InB3P3As (Cm), +0.5% biaxial strain in the (001) plane
functional: r²SCAN
lattice constant a: 13.06 Å
length of lattice vector b: 3.459 Å
length of lattice vector c: 6.126 Å
D_calc: 4.218 g/cm³
mean nearest-neighbour (NN) spacing: 2.076 Å
shortest In–neighbor distance in the first coordination shell: 2.375 Å

rhombohedral Ag2HfCl6 (R-3)
functional: PET-MAD-S 1.6+D3(BJ) (machine-learned potential)
G_VRH: 7.42 GPa
Hill-averaged Young's modulus: 19.90 GPa
single-crystal elastic constant C11: 30.99 GPa
single-crystal elastic constant C12: 17.57 GPa
single-crystal elastic constant C13: 14.01 GPa
single-crystal elastic constant C33: 34.13 GPa

rhombohedral ScZn3AlO6 (R3m)
functional: rVV10
harmonic mean of the directional hole effective masses: 1.069 m₀

Ruddlesden–Popper Sr3V2O7 (I4/mmm)
functional: r²SCAN
lattice constant a: 3.851 Å
length of lattice vector c: 20.15 Å
D_calc: 5.300 g/cm³
mean nearest-neighbour (NN) spacing: 2.090 Å
experiment: a = 3.839, c = 20.25 Å (tetragonal, polycrystal, powder X-ray diffraction)